First-principles data

compound, system, theory, remark, log₁₀[k_∞(100 °C)/(cm³ molec⁻¹ s⁻¹)], log₁₀[k_∞(200 °C)/(cm³ molec⁻¹ s⁻¹)], log₁₀[k_∞(300 °C)/(cm³ molec⁻¹ s⁻¹)], log₁₀[k_∞(400 °C)/(cm³ molec⁻¹ s⁻¹)]
gas-phase ligand exchange Pt(CH3)2(cod) + SiH3N(CH3)2 → Pt(N(CH3)2)(CH3)(cod) + SiH3CH3, "cod: 1,5-cyclooctadiene", transition-state theory with Eckart tunneling on PW6B95-D3(BJ)//ωB97X-D3(BJ), not checked against measurements, -38.8, -34.3, -31.4, -29.3
gas-phase reaction Mo(MeCp)(CO)(NO) + SiF(OH)(OSiH3)2 → MoH(OSiF(OSiH3)2)(MeCp)(CO)(NO), second reactant: a molecular model of a silanol beside a fluoride; surface modeled: silica, transition-state theory with Eckart tunneling on PBE0-D3(BJ)//ωB97X-D3(BJ), "not checked against measurements; overstated, as the saddle lies below the reactants", -12.5, -13.6, -14.3, -14.8
insertion reaction SiH2I2 + SiHCl → SiH2ISiHClI in the gas phase, -, transition-state theory with Eckart tunneling on r2SCAN-D4//ωB97X-D3(BJ), "the same calculation in ωB97M-V missed its lab check on rates; overstated, as the saddle lies below the reactants; may be far slower at low pressure", -9.8, -10.6, -11.2, -11.6
the gas-phase abstraction Ti(CH3CH(CH3)O)4 + CH3 → Ti(CH3CH(CH2)O)(CH3CH(CH3)O)3 + CH4, -, transition-state theory with Eckart tunneling on ωB97M-V//ωB97X-D3(BJ), not checked against measurements, -20.1, -18.9, -18.0, -17.3